{"compound": "gas-phase reaction TiCp2Me2 + NH3 → TiCp2Me(NH2) + CH4", "method": "ωB97M(2)//PBE0-D3(BJ)", "remark": "not checked against measurements; the barrier from the reactants' complex may be much higher", "activation enthalpy at 298 K (one step, from separated reactants) [kJ/mol]": 124.3}